DFT results

We ran r²SCAN+rVV10 on Cs2TlBiAs2 in Cmcm and found that its net magnetization is 0.00 μB per atom.